When cleavage through a sheet of Mn on Al sites in the (111) plane of Al (Fm-3m) (3.63 Mn per nm² or 1 per 4 primitive cells of the plane, neutral cell, cut between atomic planes 2.30 Å apart, with Mn in the crystal before cleaving) is calculated with r2SCAN (remark: estimated from the stress that remains), the out-of-plane expansion at the sheet is -0.02 Å.